{"formula": "single Sb adatom on free-standing monolayer h-BN with an H-terminated six-atom ring vacancy (6 rim atoms, one H each)", "case": "adatom at its adsorption site, supercell with 72 sheet atoms", "xc": "HSE06+rVV10 on r2SCAN+rVV10 geometries", "highest filled level relative to the vacuum (on the atom's side) [eV]": -6.10, "lowest empty level relative to the vacuum (on the atom's side) [eV]": -3.10}
{"formula": "gaseous Ga(O2CH)", "case": "name: (formato)gallium", "xc": "PBE0-D3(BJ)//ωB97X-D3(BJ)", "remark": "not checked against measurements", "vertical ionization energy [eV]": 9.42, "adiabatic ionization energy [eV]": 9.23, "adiabatic electron affinity (the anion is rearranged) [eV]": 0.20, "anion vertical detachment energy (the anion is rearranged) [eV]": 0.76}
{"formula": "a-Al₂SiO₅", "case": "reaction Al-O + HF → Al-F + H-O of one molecule with one Al-O bond, averaged over 2 representative bonds", "xc": "PBE0-D3(BJ) on r2SCAN+rVV10 geometries", "remark": "barely checked against measurements; a learned potential made the glass; probably about 0.2 eV too low, to judge by coupled cluster on molecules; the search is unsure in glasses with a metal; many such bonds gave no path; the molecule may have easier ways to react; a higher saddle may lie on the way; at some sites a higher saddle may lie on the way", "transition-state energy (relative to the free gas and the empty glass) [eV]": 1.06}
{"formula": "bare, unpassivated NiSi(010) (space group No. 62, Pnma setting, b shortest)", "case": "Pt atom (in C8H13Pt; bonded to 7 C, and to Si of the surface) of reacted Pt(MeCp)Me3 (split into C8H13Pt (on Si) and CH3 (on Si)), coverage = 0.89/nm2", "xc": "PBEsol ΔSCF on r2SCAN+rVV10 geometries", "remark": "its lab check passed, but had no case like this; the thin slab distorts; the surface is metastable, as it has a lower form; its calibration, in a metal, may not carry over; other products may be lower; less sure for a transition metal in a compound", "core-level Pt 4f7/2 binding energy (from the Fermi level, calibrated to one measured line) [eV]": 72.99}